Computed values

* an extra Mo atom in amorphous ZrO2, charge +3, Fermi level at mid-gap, mean over cells' lowest sites: r2SCAN meta-GGA (remark: not checked against measurements; a learned potential made the glass) solution energy (against bulk Mo) -0.40 eV, solution energy (against a free Mo atom) -6.01 eV
* an extra Mn atom in amorphous Si2N2O, charge +1, Fermi level at mid-gap, mean over cells' lowest sites: DD-PBE0 on r2SCAN geometries (remark: not checked against measurements; a learned potential made the glass; the guest binds to a flaw of the glass in some cells) solution energy (against a free Mn atom) -1.48 eV
* amorphous InGaZnO4 with one added Au atom, charge +3, Fermi level at the gap centre, ⟨lowest-energy site⟩ averaged over the simulation cells: HSE06 on r2SCAN geometries (remark: not checked against measurements; a learned potential made the glass) solution energy (against a free Au atom) -1.87 eV
* amorphous Ru50Zr50 with one added Mg atom, relaxed from the largest voids, site-averaged: PBEsol on r2SCAN geometries (remark: not checked against measurements; a learned potential made the glass) solution energy (against bulk Mg) 0.41 eV